We ran r2SCAN+rVV10 on Rb2In2As2O [P6_3/mmc] and found that its mass density is 4.99 g/cm3, its energy relative to competing phases is 77 meV per atom and its cohesive energy (E_coh) is 3.13 eV per atom.
When CaCo2Si2 [I4/mmm] is calculated with r2SCAN meta-GGA, the mass density is 4.81 g/cm3, the energy relative to competing phases is -48 meV per atom, the cohesive energy (E_coh) is 4.72 eV per atom and the density of states at the Fermi level is 0.32 per eV per atom.